{"formula": "Sb2SeO6", "sg": "Ccce, No. 68", "xc": "SCAN", "reciprocal of the direction-averaged inverse hole effective mass [m0]": 1.334, "median optical transition energy E_med [eV]": 6.175}
{"formula": "C16H10HgN4O2", "sg": "P-1, No. 2", "xc": "r2SCAN+D3(BJ)", "reciprocal of the direction-averaged inverse hole effective mass [m0]": 1.728}
{"formula": "C2H8N4O3", "sg": "P2_1/c, No. 14", "case": "at 2 GPa", "xc": "TASK", "remark": "doubtful", "reciprocal of the direction-averaged inverse hole effective mass [m0]": 3.548}
{"formula": "KYHfTiO6", "sg": "F-43m", "xc": "TASK", "remark": "doubtful", "reciprocal of the direction-averaged inverse hole effective mass [m0]": 1.255}